First-principles data

Calculations on orthorhombic As<sub>4</sub>Cs<sub>2</sub>SnZn<sub>3</sub> (C222) with r²SCAN+rVV10 yield a minimum zinc–arsenic bond distance d<sub>min</sub> of 2.57 Å, a minimum tin–arsenic bond distance d<sub>min</sub> of 2.64 Å and a minimum cesium–arsenic bond distance d<sub>min</sub> of 3.70 Å.
Calculations on HfTcCoSn (F-43m) with DFT-r2SCAN yield a minimum hafnium–cobalt bond distance d<sub>min</sub> of 2.75 Å, a minimum hafnium–technetium bond distance d<sub>min</sub> of 2.75 Å and a minimum technetium–tin bond distance d<sub>min</sub> of 2.75 Å.
With DFT-r2SCAN, we obtain for Nb3N (Pnma) a minimum niobium–nitrogen bond distance d<sub>min</sub> of 2.13 Å.
With r²SCAN+U+rVV10, we obtain for monoclinic Ag<sub>2</sub>Cl<sub>8</sub>NiSr (P2/m) a minimum nickel–chlorine bond distance d<sub>min</sub> of 2.37 Å, a minimum silver–chlorine bond distance d<sub>min</sub> of 2.56 Å and a minimum strontium–chlorine bond distance d<sub>min</sub> of 2.81 Å.
Calculations on Sr2Pt4Zn3In (P-4m2) with DFT-r2SCAN yield a minimum platinum–zinc bond distance d<sub>min</sub> of 2.52 Å, a minimum platinum–indium bond distance d<sub>min</sub> of 2.66 Å and a minimum strontium–zinc bond distance d<sub>min</sub> of 3.28 Å.
With DFT-r2SCAN, we obtain for tetragonal CFeNi<sub>2</sub>Sc (P4/mmm) a minimum iron–carbon bond distance d<sub>min</sub> of 1.92 Å, a minimum nickel–carbon bond distance d<sub>min</sub> of 1.93 Å and a minimum scandium–nickel bond distance d<sub>min</sub> of 2.72 Å.
With DFT-r2SCAN, we obtain for Ca2IrZn2 (C2/m) a minimum iridium–zinc bond distance d<sub>min</sub> of 2.48 Å and a minimum calcium–iridium bond distance d<sub>min</sub> of 3.00 Å.
Calculations on tetragonal AuMg<sub>2</sub>Sc (P4mm) with DFT-r2SCAN yield a minimum scandium–gold bond distance d<sub>min</sub> of 2.85 Å, a minimum magnesium–gold bond distance d<sub>min</sub> of 2.92 Å and a nearest-neighbour Mg–Mg distance of 3.04 Å.